MoSc₂O₆ (P312) / r2SCAN+rVV10 / formation energy per atom -3.07 eV/atom
Zn₃CuNb₂ (R3̄m) / DFT-r2SCAN / formation energy per atom -0.17 eV/atom
AgCuBa (P6̄m2) / DFT-r2SCAN / formation energy per atom -0.12 eV/atom
RhNi₃H₄ (Pm3̄m) / DFT-r2SCAN / formation energy per atom 0.01 eV/atom
Al₅CuTi₂ (P4/mmm) / DFT-r2SCAN / formation energy per atom -0.44 eV/atom
Sr2SnSe4 (I-42d) / r2SCAN+rVV10 / formation energy per atom -1.49 eV/atom
NbZr₂Li₂N₄ (R3̄m) / DFT-PBEsol / formation energy per atom -1.38 eV/atom
BeIBr (P3m1) / rev-vdW-DF2 / formation energy per atom -0.51 eV/atom
PbSrBa (P2₁/m) / r2SCAN+rVV10 / formation energy per atom -0.73 eV/atom
KTa3S6 (P-62m) / vdW-DF-cx / formation energy per atom -1.28 eV/atom
CuCsTe (P6₃/mmc) / r2SCAN+rVV10 / formation energy per atom -0.69 eV/atom
TaHgS₂ (P6̄m2) / DFT-HSE06 / formation energy per atom -0.89 eV/atom